Ni₂Al₃ (P3̄m1, #164), vacancy-mediated migration of potassium, on Al's site, paired with a vacancy of Al; DFT (r2SCAN); magnetic moment of K in the lowest-energy state 0 Bohr magnetons; relaxation volume in the lowest-energy state 2.3 Å³; shortest K-Al distance in the lowest-energy state 3.28 angstrom; shortest K-Ni distance in the lowest-energy state 3.40 angstrom